Within r²SCAN+D3(BJ), CFN [Imm2] (remark: doubtful) is found to have a volume of 15.9 Å3/atom.
Within LDA (VWN), FeRhPt [I4mm, #107] (+3.6% shear strain between [001] and [100]) (remark: not the ground state) is found to have a net magnetic moment μ of 0.92 μB/atom.
Within DFT (PBEsol), UPt$_{2}$In [Fm$\bar{3}$m, #225] (remark: not the ground state) is found to have a frequency of the lowest Γ-point optical mode (negative values denote imaginary frequencies) of 48.99 cm^-1.
Within DFT (PBEsol), CaHF [F$\bar{4}$3m, #216] is found to have a median energy of optical transitions of 8.494 eV.
NiSnCl$_{6}$ [R$\bar{3}$, #148] was studied in DFT (PBEsol), where its computed band gap E$_{g}$ equals 0.84 eV.
Within HSE12, PbHgZn$_{2}$Te$_{4}$ [P3m1, #156] is found to have an energy at which optical absorption first reaches 10 per micrometre of 2.052 eV, a reflectivity at 589 nm of 33.48 %, a refractive index at a wavelength of 589 nm of 3.638, an absorption index k at 589 nm of 0.602, a refractive index at a wavelength of 193 nm of 1.718 and an absorption index k at 193 nm of 2.139.
Pt$_{3}$Ir$_{2}$Co$_{5}$ [P3m1, #156] was studied in PET-OMat-S (machine-learned potential), where its volume equals 13.4 Å3/atom.
TiTaCo [Fmmm, #69] (+4.5% biaxial strain in the (010) plane) was studied in DFT (r2SCAN), where its volume equals 15.5 Å3/atom.
Mn5Al6 [Immm] was studied in HSE12s (remark: doubtful: it relaxed to a cell whose proportions differ from the given one's by over 8%), where its DOS within ~0.4 eV of E$_{F}$ equals 0.309 states/eV per atom, its spin polarisation near the Fermi level equals -31.42 % and its highest spin magnetic moment among all atomic sites equals 4.235 μB.
Within r²SCAN+SOC, Sr$_{4}$Ag$_{6}$AlGa [Fmm2, #42] (remark: doubtful: it includes the strain energy of another functional's geometry) is found to have a heat of formation of -0.28 eV/atom.
XeC2O4F2 [C2/m] (-3% biaxial strain in the (100) plane) was studied in r²SCAN+D3(BJ), where its CBM effective mass equals 2.20 mₑ.
NbNi$_{2}$CoAl$_{2}$ [Pmma, #51] was studied in SevenNet-0 (machine-learned potential), where its frequency of the lowest Γ-point optical mode (negative values denote imaginary frequencies) equals -55.02 cm^-1.
Cs2Li4ReO6 [P-3m1] was studied in DFT (r2SCAN), where its heat of formation equals -1.82 eV/atom.
In$_{4}$AlP$_{4}$As [R3m, #160] (+1% biaxial strain in the (11-20) plane) was studied in hybrid DFT (HSE06), where its volume equals 25.4 Å3/atom.
Within DFT (PBEsol), GaAl$_{5}$P$_{4}$As$_{2}$ [Cm, #8] is found to have a volume of 21.2 Å3/atom.
Within rev-vdW-DF2, Zr$_{3}$Ti$_{2}$S$_{7}$Se$_{3}$ [P3m1, #156] is found to have a heat of formation of -1.49 eV/atom.